First-principles data

crystal	space group	system	measured	method	result
Ca₂CdO₃	P3̄m1	-	-	r2SCAN	density 4.941 g/cm³; mean distance to the nearest neighbour 2.372 Å; lattice constant a 3.385 Å; lattice constant c 8.148 Å; mean distance from the Cd site to its 6 nearest neighbours 2.379 Å
ZnO	P3m1	-	ZnO (hexagonal, P63mc): density 5.66 g/cm³	r2SCAN	density 5.725 g/cm³; mean distance to the nearest neighbour 1.971 Å; lattice constant a 3.226 Å; lattice constant c 20.95 Å; mean distance from the O site to its 4 nearest neighbours 1.972 Å
Au₂SnGeBr₆	R3̄	-	-	PBEsol	density 5.968 g/cm³; mean distance to the nearest neighbour 2.598 Å; lattice constant a 7.179 Å; lattice constant c 19.91 Å; mean distance from the Au site to its 6 nearest neighbours 3.275 Å
MgS₂	Pa3̄	biaxially strained by -1% in the (001) plane	-	r2SCAN	density 2.630 g/cm³; mean distance to the nearest neighbour 2.243 Å; shortest distance from Mg to its first shell of neighbours 2.566 Å; longest distance from Mg to its first shell of neighbours 2.598 Å; strain normal to the (001) plane 0.617 %
In₄Sn₃Pb	C222	-	-	PBEsol	density 7.975 g/cm³; mean distance to the nearest neighbour 3.305 Å; mean distance from Sn to its 12 nearest neighbours 3.349 Å; mean distance from Pb to its 12 nearest neighbours 3.369 Å
Rb2HgBi	Cmcm	-	-	r2SCAN	density 5.716 g/cm³; mean distance to the nearest neighbour 3.483 Å; lattice constant a 11.14 Å; lattice constant b 9.108 Å; lattice constant c 6.651 Å; mean distance from the Hg site to its 2 nearest neighbours 3.135 Å
CaZn₂P	Cm	-	-	PBEsol	density 4.249 g/cm³; mean distance to the nearest neighbour 2.512 Å; lattice constant a 10.23 Å; lattice constant b 4.046 Å; lattice constant c 4.071 Å; β of the conventional cell 110.6 °
AlB2As3	P3m1	-	-	r2SCAN	density 4.550 g/cm³; mean distance to the nearest neighbour 2.131 Å; lattice constant a 3.580 Å; lattice constant c 8.991 Å; mean distance from the As site to its first shell of neighbours 2.146 Å
SrTa₂O₆	C2/m	-	-	r2SCAN	density 6.849 g/cm³; mean distance to the nearest neighbour 1.946 Å; lattice constant a 9.982 Å; lattice constant b 3.864 Å; lattice constant c 7.558 Å; β of the conventional cell 114.9 °
WC-type TaC	-	-	TaC (cubic, Fm-3m): density 14.4 g/cm³ (theoretical)	r2SCAN	density 13.93 g/cm³; mean distance to the nearest neighbour 2.267 Å; lattice constant a 3.046 Å; lattice constant c 2.862 Å; mean distance from the Ta site to its 6 nearest neighbours 2.267 Å
Ti₄ZrV₃Ge₄	I4̄2m	-	-	PBEsol	density 6.497 g/cm³; mean distance to the nearest neighbour 2.582 Å; lattice constant a 5.109 Å; lattice constant c 14.22 Å; mean distance from V to its 8 nearest neighbours 2.589 Å; mean distance from Zr to its 8 nearest neighbours 2.626 Å
TiSiO₄	Pnc2	-	-	r2SCAN	density 4.367 g/cm³; mean distance to the nearest neighbour 1.774 Å; lattice constant a 4.716 Å; lattice constant b 4.366 Å; lattice constant c 5.169 Å; mean distance from the Ti site to its 6 nearest neighbours 1.957 Å